* slab model of the tetragonal ZrO2 (100) surface (P42/nmc, free-standing, 8 cation layers), indexed on a 3.6 × 3.6 × 5.2 Å cell, with 4 H2O taken up on each face per 37 Å² cell: r2SCAN+rVV10 (remark: not checked against measurements) mean Bader charge of surface H2O species with no bonded cation neighbors 0.00 e
* initially clean AlN(10-10) after adsorption of 4.3 H atoms per nm², reaction 1/2 H2(g) → H(surface), 0.93 nm² cell: r2SCAN+rVV10 (remark: not checked against measurements) coverage-averaged reaction energy, 0 → this coverage -0.94 eV, mean ΔE_rxn from 2.2 nm⁻² up to this coverage -1.04 eV
* gas-phase dissociative ionization e⁻ + Co(CO)(NO)(NCMe) → Co(NO)(NCMe)⁺ (rearranged) + CO + 2 e⁻, NCMe: acetonitrile: PBE0-D3(BJ)//ωB97X-D3(BJ) (remark: not checked against measurements; a ground state's spin is unsure) thermodynamic threshold (T = 0 K) 7.34 eV
* methylated a-SiO2 representing SiOCH, with surface densities of 2.8 nm⁻² for Si-CH3 and 1.4 nm⁻² for OH, tetrakis(dimethylamido)hafnium adsorbed on a full inhibitor layer of (dimethylamino)trimethylsilane (bound by SiMe3(NMe2) + H* → SiC3H9* + C2H7N; 0.7 per nm²), 1.45 nm² cell: optB88-vdW//r2SCAN+rVV10 (remark: not checked against measurements; one patch of a glass that a learned potential made; the slab may have a lower form) E_ads of the molecule (negative = bound) -1.16 eV
* clean (0001) surface of cobalt, TiCl4 adsorbed, 0.84 nm² cell: transition-state theory on r2SCAN+rVV10 Arrhenius E_des for intact molecular desorption at 250 °C 2.59 eV, base-10 logarithm of the Arrhenius A factor for non-dissociative desorption in s⁻¹ at 250 °C 17.0, base-10 logarithm of the rate constant for desorption of the intact molecule in s⁻¹ at 150 °C -13.9, base-10 logarithm of the rate constant for desorption of the intact molecule in s⁻¹ at 250 °C -7.9, base-10 logarithm of the rate constant for desorption of the intact molecule in s⁻¹ at 350 °C -4.0, base-10 logarithm of the rate constant for desorption of the intact molecule in s⁻¹ at 450 °C -1.1
* gas-phase dissociation AlMe2(NEtMe)⁻ → AlMe(NEtMe)⁻ + CH3: ωB97M-V//ωB97X-D3(BJ) (remark: not checked against measurements; the ion is at best metastable) E_diss at 0 K 2.31 eV
* Mg_Ni defect 0.3 Å beneath the Ni/Si-terminated (111) surface of NiSi, axes b < a < c, Mg relaxes off the site: r2SCAN+rVV10 on rescaled rev-vdW-DF2 geometries (remark: the same calculation in rev-vdW-DF2 missed its lab check on pure metals) E_sub (Mg from Mg(s), Ni to FM Ni(s)) 0.66 eV, E_segr from a like site at 4.0 Å depth to this site (negative if exothermic) -2.04 eV
* clean GaP(001)-2×4 with mixed dimers, reaction As4(g) → As4* (adsorption of a growth species), 2.36 nm² cell: r2SCAN+rVV10 change in the cell's outward dipole (with the molecule adsorbed, from the slab before adsorption) 0.13 e Å
* the gas-phase ion-pair formation e⁻ + SnBrI2 → SnBrI⁺ + I⁻ + e⁻: CCSD(T)//ωB97X-D3(BJ) (remark: not checked against measurements) thermodynamic threshold (T = 0 K) 7.01 eV
* Pt + Au system (two neutral atoms in free space), lowest electronic state found, classical scattering by the repulsive part of the potential, by centre-of-mass energy: scalar-relativistic LDA (remark: not checked against measurements) elastic momentum-transfer cross section Qm at 100 eV 5.70 Å², elastic momentum-transfer cross section Qm at 300 eV 3.84 Å², elastic momentum-transfer cross section Qm at 1000 eV 2.30 Å², elastic momentum-transfer cross section Qm at 3000 eV 1.35 Å²
* F_O defect in melt-quenched amorphous InGaZnO4 (quench rate: 3 K/ps), at an O site originally bonded to Ga at 1.90 Å, Zn at 1.92 Å, Zn at 2.01 Å, In at 2.30 Å: DD-PBE0 (remark: a learned potential made the glass; not checked against measurements; one site in one model; a lower form of another sort isn't counted) charge-state transition level (-/+) under the CBM -0.78 eV
* gaseous In(allyl), name: (allyl)indium: binary-encounter-Bethe (BEB) theory on Hartree-Fock orbitals with an ωB97M-V threshold (remark: not checked against measurements; a structure keeps a stray imaginary mode) electron collisional ionisation rate coefficient in a Maxwellian plasma with kT_e = 2 eV 1.2e-15 m³/s, electron collisional ionisation rate coefficient in a Maxwellian plasma with kT_e = 3 eV 6.2e-15 m³/s, electron collisional ionisation rate coefficient in a Maxwellian plasma with kT_e = 5 eV 2.7e-14 m³/s, electron collisional ionisation rate coefficient in a Maxwellian plasma with kT_e = 10 eV 1.1e-13 m³/s